KTlGeS3 [C2/m] / r2SCAN+rVV10 / energy separation ΔE to the next valence band: 0.18 eV
Cs2Zn2O3 [C2/m] / r2SCAN / energy separation ΔE to the next valence band: 0.00 eV
cubic Br₆Rb₂RhTl [No. 225] / r2SCAN+rVV10 / energy separation ΔE to the next valence band: 0.00 eV
trigonal As₂O₈RbSb [No. 147] / r2SCAN / energy separation ΔE to the next valence band: 0.00 eV
monoclinic O₄PdS [No. 15] / r2SCAN / energy separation ΔE to the next valence band: 0.06 eV
C8H24AsGaSi2 [P-1] / r2SCAN+rVV10 / energy separation ΔE to the next valence band: 0.27 eV
orthorhombic Al₃LaO₇Sr [No. 35] / r2SCAN / energy separation ΔE to the next valence band: 0.00 eV
trigonal AgF₆KPt [No. 163] / r2SCAN / energy separation ΔE to the next valence band: 0.00 eV